First-principles data

| Crystal | Theory | Remark | Result |
|---|---|---|---|
| single Co adatom on 1 ML pseudomorphic Pd/Mo(110) | transition-state theory on PBEsol with r2SCAN+rVV10's prefactor | not checked against measurements; the added element's arrangement is assumed | surface-diffusion hop rate per path, lowest-barrier direction, 25 °C 19000 s⁻¹; surface-diffusion hop rate per path, lowest-barrier direction, 100 °C 810000 s⁻¹; surface-diffusion hop rate per path, lowest-barrier direction, 250 °C 6.1e+07 s⁻¹; surface-diffusion hop rate per path, lowest-barrier direction, 400 °C 6.6e+08 s⁻¹ |
| isolated N adatom on Ru(0001) | transition-state theory on PBEsol with r2SCAN+rVV10's prefactor | the same calculation in r2SCAN+rVV10 missed its lab check on barriers | surface-diffusion hop rate per path, lowest-barrier direction, 25 °C 0.0016 s⁻¹; surface-diffusion hop rate per path, lowest-barrier direction, 100 °C 2.5 s⁻¹; surface-diffusion hop rate per path, lowest-barrier direction, 250 °C 11000 s⁻¹; surface-diffusion hop rate per path, lowest-barrier direction, 400 °C 1.1e+06 s⁻¹ |
| Cu adatom on Ru(2 ML)/Cu(111), pseudomorphic | transition-state theory on PBEsol | not checked against measurements; the adatom is partly embedded, or the surface buckles under it; probably depends on the cell's size; the added element's arrangement is assumed; the prefactor is assumed, and may be tenfold off | surface-diffusion hop rate per path, lowest-barrier direction, 25 °C 0.014 s⁻¹; surface-diffusion hop rate per path, lowest-barrier direction, 100 °C 16 s⁻¹; surface-diffusion hop rate per path, lowest-barrier direction, 250 °C 50000 s⁻¹; surface-diffusion hop rate per path, lowest-barrier direction, 400 °C 4.6e+06 s⁻¹ |
| isolated Ru adatom on Rh(110) | transition-state theory on RPBE with PBEsol's prefactor | the same calculation in r2SCAN+rVV10 missed its lab check on barriers; functionals disagree on its spin | surface-diffusion hop rate per path, lowest-barrier direction, 25 °C 3700 s⁻¹; surface-diffusion hop rate per path, lowest-barrier direction, 100 °C 190000 s⁻¹; surface-diffusion hop rate per path, lowest-barrier direction, 250 °C 1.8e+07 s⁻¹; surface-diffusion hop rate per path, lowest-barrier direction, 400 °C 2.1e+08 s⁻¹ |
| single Cu adatom on the Co(0001) surface whose outermost layer is one-quarter Bi | transition-state theory on r2SCAN+rVV10 with RPBE's prefactor | not checked against measurements; the adatom is metastable, as it's lower once it enters or rearranges the surface; the added element's arrangement is assumed | surface-diffusion hop rate per path, lowest-barrier direction, 25 °C 140000 s⁻¹; surface-diffusion hop rate per path, lowest-barrier direction, 100 °C 3.7e+06 s⁻¹; surface-diffusion hop rate per path, lowest-barrier direction, 250 °C 1.6e+08 s⁻¹; surface-diffusion hop rate per path, lowest-barrier direction, 400 °C 1.3e+09 s⁻¹ |
| a single Ru adatom on W(110) with Ir in a quarter of its top layer | transition-state theory on r2SCAN+rVV10 | not checked against measurements; the added element's arrangement is assumed | surface-diffusion hop rate per path, lowest-barrier direction, 25 °C 6.7e-05 s⁻¹; surface-diffusion hop rate per path, lowest-barrier direction, 100 °C 0.13 s⁻¹; surface-diffusion hop rate per path, lowest-barrier direction, 250 °C 780 s⁻¹; surface-diffusion hop rate per path, lowest-barrier direction, 400 °C 95000 s⁻¹ |
| isolated Cu adatom on 2 ML of pseudomorphic Rh on Ir(111) | transition-state theory on PBEsol | not checked against measurements; the added element's arrangement is assumed | surface-diffusion hop rate per path, lowest-barrier direction, 25 °C 1.9e+10 s⁻¹; surface-diffusion hop rate per path, lowest-barrier direction, 100 °C 4.8e+10 s⁻¹ |